Calculated properties

Q: What does B3LYP-D4/C-PCM with 12 explicit outer waters give for aqueous-phase [Ru(HCO₃)(OH)(H₂O)₄]+ (octahedral, doublet, ligand bound by 1 O, protonated at O; ligand, in any protonation state: carbonate)?
A: The mean bond length from Ru to the ligand's O is 2.024 Å, the mean bond length from Ru to hydroxide is 1.975 Å, the mean bond length from Ru to water is 2.091 Å, the number of hydrogen bonds donated to the outer waters is 9 and the number of hydrogen bonds accepted from the outer waters is 4.